Simulation summary

HSE06 hybrid DFT run on Ga2In2AsSb3 in Pmm2, under biaxial strain of -1% in the (100) plane finished: calculated bandgap energy = 0.3 eV
HSE06 hybrid DFT run on Co2Si (dicobalt silicide) in P-62m finished: formation energy from the elements = -0.3 eV per atom [experiment: Co2Si (Pnma): formation enthalpy -115 kJ/mol (298 K)]
GGA-PBEsol run on Cd3MgS2Se2 in R3m, under biaxial strain of +2% in the (0001) plane (remark: without LO-TO splitting) finished: highest-frequency Γ mode without LO–TO splitting = 285 cm⁻¹
GGA-PBEsol run on In4CdP4Se in R3m, +2.4% shear, axes [1-100] and [11-20] finished: strain energy Es = 1.485 meV/atom, τ_shear = 0.766 GPa
PET-OMat-S (machine-learned potential) run on AlB3P2As2 in Cmm2 finished: min. optical phonon freq. at Γ (imag. as negative) = 154.8 cm⁻¹
HSE06 hybrid DFT run on Ge2Te3 in P-31m finished: mean density of states in a window of roughly ±0.4 eV centred on EF = 0.302 states/eV per atom
r2SCAN meta-GGA run on Ta3V2 in R-3m finished: mean density of states in a window of roughly ±0.2 eV centred on EF = 1.463 states/eV per atom, isotropically averaged Drude plasma energy = 6.040 eV, ħω_p,ab = 6.017 eV, free-carrier plasma energy in the c direction = 6.085 eV, orientation-averaged ρλ product = 5.911 10⁻¹⁶ Ω m², ρ0λ within the basal plane = 6.065 10⁻¹⁶ Ω m²
DFT-LDA run on HfZr2Pd in P4/mmm (remark: doubtful) finished: average electron speed at the Fermi level = 3.533 10⁵ m/s